Computed values

We ran DFT-r2SCAN on CaTi2N3 (space group Immm) and found that its G is 103 GPa, its E-modulus is 259 GPa, its negative ratio of transverse to axial strain is 0.26, its density is 4.15 g/cm³, its incompressibility K is 176 GPa and its universal anisotropy factor A_U is 1.1.

When Sc8Cu2In (space group C2/m) is calculated with DFT-r2SCAN, the G is 31.0 GPa, the E-modulus is 80.7 GPa, the negative ratio of transverse to axial strain is 0.30, the density is 4.22 g/cm³, the incompressibility K is 67.2 GPa and the universal anisotropy factor A_U is 1.6.

We ran DFT-r2SCAN on Ag8SiS6 (space group Pna21) and found that its G is 12.3 GPa, its E-modulus is 34.2 GPa, its negative ratio of transverse to axial strain is 0.39, its density is 6.05 g/cm³, its incompressibility K is 49.9 GPa and its universal anisotropy factor A_U is 0.39. Experiment gives Ag8SiS6 (Pna21) a density of 6.09 g/cm³ (orthorhombic).

We ran DFT-r2SCAN on Nd3FeGaS7 (space group P6_3) and found that its G is 29.0 GPa, its E-modulus is 75.3 GPa, its negative ratio of transverse to axial strain is 0.30, its density is 4.92 g/cm³, its incompressibility K is 62.4 GPa and its universal anisotropy factor A_U is 0.26.

When Ir4InSn6 (space group I-42m) is calculated with DFT-r2SCAN, the G is 52.4 GPa, the E-modulus is 138 GPa, the negative ratio of transverse to axial strain is 0.32, the density is 11.3 g/cm³, the incompressibility K is 125 GPa and the universal anisotropy factor A_U is 0.68.

When C20H22N2O10 (space group P-1) is calculated with r2SCAN+rVV10, the G is 7.7 GPa, the E-modulus is 20.1 GPa, the negative ratio of transverse to axial strain is 0.31, the density is 1.63 g/cm³, the incompressibility K is 13.8 GPa and the universal anisotropy factor A_U is 5.4.

We ran DFT-r2SCAN on SrPd3AgAu (space group P-6m2) and found that its G is 44.9 GPa, its E-modulus is 118 GPa, its negative ratio of transverse to axial strain is 0.32, its density is 10 g/cm³, its incompressibility K is 105 GPa and its universal anisotropy factor A_U is 0.16.

We ran DFT-r2SCAN on Sr3Mg2Ag7 (space group R-3m) and found that its G is 16.5 GPa, its E-modulus is 44.8 GPa, its negative ratio of transverse to axial strain is 0.35, its density is 6.31 g/cm³, its incompressibility K is 51.1 GPa and its universal anisotropy factor A_U is 0.37.

We ran DFT-r2SCAN on Cs4Zn3F10 (space group Cmce) and found that its G is 16.1 GPa, its E-modulus is 42.5 GPa, its negative ratio of transverse to axial strain is 0.32, its density is 4.91 g/cm³, its incompressibility K is 38.5 GPa and its universal anisotropy factor A_U is 0.05.

When CaPb (space group P4/mmm) is calculated with DFT-r2SCAN, the G is 22.2 GPa, the E-modulus is 56.1 GPa, the negative ratio of transverse to axial strain is 0.26, the density is 6.98 g/cm³, the incompressibility K is 39.0 GPa and the universal anisotropy factor A_U is 0.28.

We ran DFT-r2SCAN on Sc3Ni7Ga2 (space group R-3m) and found that its G is 74.8 GPa, its E-modulus is 193 GPa, its negative ratio of transverse to axial strain is 0.29, its density is 6.99 g/cm³, its incompressibility K is 154 GPa and its universal anisotropy factor A_U is 0.22.

When CaAu5In (space group I-4m2) is calculated with DFT-r2SCAN, the G is 19.3 GPa, the E-modulus is 54.7 GPa, the negative ratio of transverse to axial strain is 0.41, the density is 13.5 g/cm³, the incompressibility K is 106 GPa and the universal anisotropy factor A_U is 2.1.

When BiCoRuO6 (space group P312) is calculated with r2SCAN+U, the G is 73.9 GPa, the E-modulus is 187 GPa, the negative ratio of transverse to axial strain is 0.27, the density is 7.39 g/cm³, the incompressibility K is 126 GPa and the universal anisotropy factor A_U is 0.59.

When Y8P3Se4S (space group R-3m) is calculated with DFT-r2SCAN, the G is 55.8 GPa, the E-modulus is 137 GPa, the negative ratio of transverse to axial strain is 0.23, the density is 5.14 g/cm³, the incompressibility K is 85.4 GPa and the universal anisotropy factor A_U is 0.75.

When MgIn3Bi (space group P-1) is calculated with r2SCAN+rVV10, the G is 9.7 GPa, the E-modulus is 26.9 GPa, the negative ratio of transverse to axial strain is 0.39, the density is 7.31 g/cm³, the incompressibility K is 39.5 GPa and the universal anisotropy factor A_U is 1.3.

We ran DFT-r2SCAN on 9R perovskite barium metasilicate and found that its G is 95.4 GPa, its E-modulus is 236 GPa, its negative ratio of transverse to axial strain is 0.24, its density is 5.98 g/cm³, its incompressibility K is 148 GPa and its universal anisotropy factor A_U is 0.60. In experiments on BaSiO3 (P212121), the density is 4.4 g/cm³ (given as specific gravity).